Simulation summary

hexagonal GeO2(0001) by r²SCAN+rVV10 => ionization energy 8.69 eV
B1 Cd1 O5 Sb1 (C2/c, #15) by DFT-r2SCAN => volume 10.7 Å³/atom
Ba1 O5 Pd1 Y2 (P4/mbm, #127) by DFT-r2SCAN => energy of formation -2.96 eV/atom
C-doped WS2 (10^17 cm⁻³) grown at 900 °C with an anion share of 1 by VASP (PBEsol) => log10 of the holes per cm³ 10.49, supersaturation 1.07 eV
NaSrAs (P-62m) by r²SCAN+rVV10 => net moment 0.00 μB/atom
Pb9Te10 (R-3m), (0001) surface by DFT-r2SCAN => work function 5.69 eV
LaNiAl (C2/m) by DFT-r2SCAN => net moment 0.00 μB/atom
Bi1 Cr2 Li1 O8(112) (I-4, #82) by r²SCAN+rVV10 => semilocal ionisation energy 7.72 eV, semilocal electron affinity 5.75 eV
H|Ge1Si1|Br at +2.5% strain with 5×10¹² electrons per cm² by VASP (PBE, rigid bands) => Stark shift of the gap -3 meV
Er1 Ni2 Tb2 (C2/m, #12) by DFT-r2SCAN (remark: 4f moments left out) => net moment 0.05 μB/atom
arsenic-doped ZnTe with a dopant concentration of 10^19.3 cm⁻³, grown at 500 °C and anion share 0 by our DFT code (r²SCAN) (remark: in holes, at the solubility limit) => log10 of the doping limit per cm³ 19.61
Ca1 O3 Sn1 (Pnma, #62) by r²SCAN+rVV10 => net moment 0.00 μB/atom
Ac1 I5 Mg1 (P2/m, #10) by r²SCAN+rVV10 => volume 42.3 Å³/atom
Cu2 Ge1 Sc1 Si1 (I4mm, #107) by DFT-r2SCAN => energy of formation -0.47 eV/atom
ilmenite CdSnO3 (R-3, #148) by r²SCAN+rVV10 => energy of formation -1.71 eV/atom
Al3 Ir1 La3 Ni2 (P-62m, #189) by DFT-r2SCAN => net moment 0.00 μB/atom